Simulation summary

| Formula | Space group | Theory | Remark | Result |
|---|---|---|---|---|
| HoBe₃As₃ | R-3 | HSE06 | 4f levels left out | calculated band gap 0.73 eV |
| Zr₄Zn | I4/m | r2SCAN | - | elastic constant (C16) -20.2 GPa |